Compound & Symmetry & Case & Theory & Remark & Result \\
\hline
rhombohedral In$_2$Ga$_2$SSe$_3$ & R3m & +1.6% biaxial strain parallel to (0001) & PBE+D3(BJ) & - & computed band gap 0.2 eV \\
tetragonal ScGaAl$_2$N$_4$ & P$\bar{4}$2m & - & B3LYP & - & computed band gap 4.8 eV \\
BeSeO4 & I-4 & - & DFT (r2SCAN) & - & volume 13 Å³ per atom \\
tetragonal sodium tetrathiostannate (Na$_4$SnS$_4$) & P$\bar{4}$2$_1$c & uniaxial strain ∥ [110]: -1% & DFT (PBE) & - & mean transverse strain 0.185 % \\
rhombohedral Ti$_5$Fe$_3$NiSb$_4$ & R3m & - & DFT (PBE) & - & energy of formation -0.4 eV per atom \\
CsBa2AsBr2 & P-6m2 & - & DFT (r2SCAN) & - & computed smallest direct gap 1.361 eV \\
tetragonal Ta$_3$Mo & P4/mmm & - & DFT (LDA) & - & density of states within about 0.2 eV of the Fermi level 1.097 states/eV per atom \\
monoclinic PbCd$_5$S$_2$Se$_4$ & Cm & - & DFT (PBEsol) & - & volume 28 Å³ per atom \\
rhombohedral InBPSb & R3m & - & DFT (r2SCAN) & - & density of states within about 0.2 eV of the Fermi level 0.299 states/eV per atom; mean Fermi velocity 8.843 10⁵ m/s \\
Cu2InAlO4 & C2/m & +1% uniaxial strain along [100] & DFT (PBEsol) & - & mean electron mass 0.52 electron masses \\
TiMoS4 & P2/m & - & PBE+D3(BJ) & - & lattice constant a 5.603 Å; lattice constant b 3.241 Å; lattice constant c 6.177 Å; density 4.230 g/cm³; mean distance to the nearest neighbour 2.404 Å; β of the conventional cell 107.8 ° \\
TaNb3C2N2 & Pmm2 & -2.25% biaxial strain in the (100) plane, other dimensions held & DFT (PBE) & doubtful: the k-mesh, or the interpolation on it, may be too coarse & density of states within about 0.2 eV of the Fermi level 0.431 states/eV per atom \\